With WC, we obtain for CdMgZn3S2Te3 (Cm) (remark: doubtful: it includes the strain energy of another functional's geometry) a mixing enthalpy with respect to Cm CdZn4S2Te3 and Cm CdMg4S2Te3 of -20.81 meV/atom.